First-principles data

r²SCAN predicts that YSc3Rh4 in R-3m has an interband contribution to ε_2 at 0.5 eV of 83, an interband contribution to ε_2 at 0.75 eV of 48, an interband contribution to ε_2 at 1 eV of 33, an interband contribution to ε_2 at 1.25 eV of 23, an interband contribution to ε_2 at 1.5 eV of 14 and an interband contribution to ε_2 at 2 eV of 11.
r²SCAN gives rhombohedral Ag3Zn8Ga2 in R-3m, No. 166 an interband contribution to ε_2 at 3 eV of 11 and an interband contribution to ε_2 at 5 eV of 3.0.
r²SCAN predicts that rhombohedral Ta5Ga2C3 in R-3m, No. 166 has an interband contribution to ε_2 at 3 eV of 17 and an interband contribution to ε_2 at 5 eV of 10.
r²SCAN predicts that tetragonal BaSrIrO4 in I4mm, No. 107 has an interband contribution to ε_2 at 0.5 eV of 0.29, an interband contribution to ε_2 at 0.75 eV of 0.10, an interband contribution to ε_2 at 1 eV of 0.10, an interband contribution to ε_2 at 1.25 eV of 0.25, an interband contribution to ε_2 at 1.5 eV of 0.27 and an interband contribution to ε_2 at 2 eV of 0.69.
r²SCAN predicts that trigonal EuAl2Ge2 in P-3m1, No. 164 has an interband contribution to ε_2 at 3 eV of 22 and an interband contribution to ε_2 at 5 eV of 15.
r²SCAN predicts that tetragonal Ba2ZnGa3Ge4 in P-4m2, No. 115 has an interband contribution to ε_2 at 3 eV of 20 and an interband contribution to ε_2 at 5 eV of 6.9.
r²SCAN predicts that hexagonal PaCoAl in P-62m, No. 189 has an interband contribution to ε_2 at 0.5 eV of 64, an interband contribution to ε_2 at 0.75 eV of 39, an interband contribution to ε_2 at 1 eV of 38, an interband contribution to ε_2 at 1.25 eV of 33, an interband contribution to ε_2 at 1.5 eV of 30 and an interband contribution to ε_2 at 2 eV of 30.
r²SCAN predicts that orthorhombic Au2BiP2 in Cmcm, No. 63 has an interband contribution to ε_2 at 0.5 eV of 45, an interband contribution to ε_2 at 0.75 eV of 50, an interband contribution to ε_2 at 1 eV of 27, an interband contribution to ε_2 at 1.25 eV of 21, an interband contribution to ε_2 at 1.5 eV of 20 and an interband contribution to ε_2 at 2 eV of 16.
r²SCAN+rVV10 gives monoclinic Y5TeSe5 in C2/m, No. 12 an interband contribution to ε_2 at 3 eV of 1.5 and an interband contribution to ε_2 at 5 eV of 7.7.
r²SCAN gives tetragonal FeCuP in P4/nmm, No. 129 an interband contribution to ε_2 at 0.5 eV of 25, an interband contribution to ε_2 at 0.75 eV of 37, an interband contribution to ε_2 at 1 eV of 36, an interband contribution to ε_2 at 1.25 eV of 23, an interband contribution to ε_2 at 1.5 eV of 29 and an interband contribution to ε_2 at 2 eV of 25.
r²SCAN predicts that CePd2Zn3 in P6/mmm has an interband contribution to ε_2 at 3 eV of 8.4 and an interband contribution to ε_2 at 5 eV of 7.2.
r²SCAN gives cubic MnNiZnGa in F-43m, No. 216 an interband contribution to ε_2 at 3 eV of 14 and an interband contribution to ε_2 at 5 eV of 9.8.